DFT results

sphalerite-structure Ga0.75Sc0.25N:La (4.17 at.% of cations), stress-free, one quasi-random Ga34Sc12La2N48 cell
functional: HSE06 on r2SCAN+rVV10 geometries
remark: this method missed its lab check
calculated Eg (counting any defect levels): 3.18 eV

antipolar orthorhombic (Pbca) ZrO2 with Y on 6.25% of the cation sites and compensating vacancies on 1.56% of the O sites, clamped to the polar phase's (111) plane at +2% biaxial strain, in its own lowest orientation, one quasi-random Zr30Y2O63 cell
functional: HSE06 on r2SCAN+rVV10 geometries
remark: not checked against measurements
calculated Eg (counting any defect levels): 5.09 eV